Calculated properties

compound; case; method; remark; result
amorphous phase of In-Ga-Zn-O with 2:1:1 cation stoichiometry; "O atom (bonded to 3 In; 3.83 Å from the defect) at interstitial H (charge -1; as H on metal; nearest metals In at 1.9 Å, In at 2.0 Å, Ga at 3.2 Å, Ga at 3.3 Å and In at 3.3 Å)"; LAK on r²SCAN geometries; "such values missed their lab check; a learned potential made the glass; usually not the lowest form at this charge"; oxygen-17 quadrupolar coupling C_Q 2.96 MHz
low-density a-InGaZnO4 (ρ = 5.53 g/cm³); "O atom (bonded to 2 In and 2 Zn; 3.33 Å from the defect) at an O vacancy holding two H (charge +2; as one H on metal and a hydroxyl; the missing O was bonded to 1 In, 1 Ga and 1 Zn; nearest metals Zn at 1.9 Å, In at 2.1 Å, Ga at 2.7 Å, Zn at 3.4 Å and Zn at 3.4 Å)"; LAK on r²SCAN geometries; "such values missed their lab check; a learned potential made the glass"; oxygen-17 quadrupolar coupling C_Q -1.73 MHz
amorphous phase of In-Ga-Zn-O with 5:1:6 cation stoichiometry; "O atom (bonded to 1 In and 3 Zn; 2.51 Å from the defect) at an O vacancy holding one H (charge -1; as H on metal; the missing O was bonded to 2 In and 2 Zn; nearest metals In at 1.6 Å, In at 1.9 Å, In at 2.5 Å, Zn at 2.5 Å and Zn at 2.8 Å)"; r2SCAN; "such values missed their lab check; a learned potential made the glass; it may ionize in a larger cell; metals trap two of the electrons, and in HSE06 such forms are almost never as stable as charge +1; includes a lasting rearrangement of the glass"; "oxygen-17 quadrupolar coupling C_Q 2.30 MHz; electric field gradient asymmetry parameter 0.78"